{"formula": "m-hafnium oxide", "case": "complex of scandium on the hafnium site and tungsten on the hafnium site, charge +2, spin 1/2, about C1 symmetry, nucleus: O with 3 Hf at 2.04 to 2.18 Å, 2.74 Å from the atom with the most spin", "xc": "PBEsol on HSE06 geometries", "isotropic ¹⁷O hyperfine coupling a [MHz]": -5.88, "axial ¹⁷O hyperfine coupling b (A∥ = a + 2b) [MHz]": -12.6, "net spin on the atom (in its Voronoi cell) [electrons]": 0.081}
{"formula": "magnesium oxide (MgO)", "case": "osmium on the magnesium site, charge +2, spin 1, about D4h symmetry, nucleus: O with 1 Os at 1.98 Å and 5 Mg at 2.17 to 2.30 Å, 1.98 Å from the atom with the most spin, mean of 2 alike", "xc": "PBEsol on HSE06 geometries", "isotropic ¹⁷O hyperfine coupling a [MHz]": -1.72, "axial ¹⁷O hyperfine coupling b (A∥ = a + 2b) [MHz]": 6.42, "quadrupole coupling eQVzz/h of ¹⁷O [MHz]": -3.10, "net spin on the atom (in its Voronoi cell) [electrons]": 0.166}
{"formula": "monoclinic gallium oxide", "case": "complex of iron on the gallium site and germanium on the gallium site, charge 0, spin 2, on the Ga site with 4 O at a mean 1.84 Å and the Ga site with 6 O at a mean 2.00 Å, about C1 symmetry, nucleus: O with 3 Ga at 1.84 to 2.02 Å and 1 Fe at 2.19 Å, 2.19 Å from the atom with the most spin", "xc": "HSE06 hybrid DFT", "isotropic ¹⁷O hyperfine coupling a [MHz]": -9.86, "axial ¹⁷O hyperfine coupling b (A∥ = a + 2b) [MHz]": -1.89, "net spin on the atom (in its Voronoi cell) [electrons]": 0.035, "net s spin on the atom (in its PAW sphere) [electrons]": 0.004, "net p spin on the atom (in its PAW sphere) [electrons]": 0.023}
{"formula": "cubic yttrium oxide", "case": "bismuth on the yttrium site, charge +1, spin 1/2, on the Y site with 6 O at a mean 2.28 Å, about S6 symmetry, nucleus: O with 4 Y at 2.24 to 2.33 Å, 4.7 Å from the atom with the most spin, mean of 6 alike", "xc": "PBEsol on HSE06 geometries", "remark": "this charge is never the stable one", "isotropic ¹⁷O hyperfine coupling a [MHz]": -1.29, "axial ¹⁷O hyperfine coupling b (A∥ = a + 2b) [MHz]": -1.09, "quadrupole coupling eQVzz/h of ¹⁷O [MHz]": -0.81, "net spin on the atom (in its Voronoi cell) [electrons]": 0.007}
{"formula": "ordered Hf0.5Zr0.5O2", "sg": "Pc", "case": "cobalt on the hafnium site, polar orthorhombic phase, Hf and Zr in alternate (001) planes, charge +1, spin 1, about C1 symmetry, nucleus: O with 1 Co at 1.94 Å, 1 Hf at 2.07 Å and 1 Zr at 2.20 Å, 1.94 Å from the atom with the most spin", "xc": "PBEsol on HSE06 geometries", "remark": "a lower, rearranged state exists; the ground state is unsure; another electronic state than HSE06's", "isotropic ¹⁷O hyperfine coupling a [MHz]": -3.15, "axial ¹⁷O hyperfine coupling b (A∥ = a + 2b) [MHz]": -2.99, "quadrupole coupling eQVzz/h of ¹⁷O [MHz]": -6.55, "net spin on the atom (in its Voronoi cell) [electrons]": 0.005}
{"formula": "alpha-Al2O3", "sg": "R-3c", "case": "Y on Al's site next to Zn on Al's site, charge +1, spin 1, about C1 symmetry, nucleus: O with 3 Al at 1.89 to 2.11 Å, with the most spin", "xc": "PBEsol on HSE06 geometries", "isotropic ¹⁷O hyperfine coupling a [MHz]": -12.1, "axial ¹⁷O hyperfine coupling b (A∥ = a + 2b) [MHz]": -40.1, "quadrupole coupling eQVzz/h of ¹⁷O [MHz]": -7.53, "net spin on the atom (in its Voronoi cell) [electrons]": 0.518}
{"formula": "zinc oxide (ZnO)", "case": "complex of sulfur on the oxygen site and a zinc vacancy, charge -1, spin 1/2, about Cs symmetry, nucleus: O with 3 Zn at 1.90 Å, 2.99 Å from the atom with the most spin", "xc": "DD-PBE0 on HSE06 geometries", "remark": "this charge is never the stable one", "isotropic ¹⁷O hyperfine coupling a [MHz]": -19.8, "axial ¹⁷O hyperfine coupling b (A∥ = a + 2b) [MHz]": -16.6, "quadrupole coupling eQVzz/h of ¹⁷O [MHz]": 2.69, "net spin on the atom (in its Voronoi cell) [electrons]": 0.100}
{"formula": "m-zirconia", "case": "cadmium on the zirconium site, charge -1, spin 1/2, about C1 symmetry, nucleus: O with 3 Zr at 2.14 to 2.24 Å and 1 Cd at 2.34 Å, 2.68 Å from the atom with the most spin", "xc": "DD-PBE0 on HSE06 geometries", "remark": "this charge is never the stable one", "isotropic ¹⁷O hyperfine coupling a [MHz]": -4.35, "axial ¹⁷O hyperfine coupling b (A∥ = a + 2b) [MHz]": -5.69, "quadrupole coupling eQVzz/h of ¹⁷O [MHz]": -0.89, "net spin on the atom (in its Voronoi cell) [electrons]": 0.032}
{"formula": "cubic indium oxide", "case": "complex of tin on the indium site and a native oxygen interstitial, charge 0, spin 1/2, on the In site with 6 O at a mean 2.19 Å, about C1 symmetry, nucleus: O with 1 Sn at 2.04 Å, 1 In at 2.11 Å and 1 O at 2.14 Å, part of the defect and with the most spin", "xc": "DD-PBE0 on HSE06 geometries", "remark": "this charge is never the stable one", "isotropic ¹⁷O hyperfine coupling a [MHz]": -40.5, "axial ¹⁷O hyperfine coupling b (A∥ = a + 2b) [MHz]": -95.3, "quadrupole coupling eQVzz/h of ¹⁷O [MHz]": -10.2, "net spin on the atom (in its Voronoi cell) [electrons]": 0.596}
{"formula": "low quartz (silica)", "case": "complex of hafnium on the silicon site and interstitial sodium, charge 0, spin 1/2, about C1 symmetry, nucleus: O with 1 Si at 1.58 Å, 1 Hf at 2.01 Å and 1 Na at 2.12 Å, 2.01 Å from the atom with the most spin", "xc": "r²SCAN on HSE06 geometries", "remark": "this charge is never the stable one; in a test radical the isotropic part was over 25% off the all-electron value", "isotropic ¹⁷O hyperfine coupling a [MHz]": -44.5, "axial ¹⁷O hyperfine coupling b (A∥ = a + 2b) [MHz]": -2.67}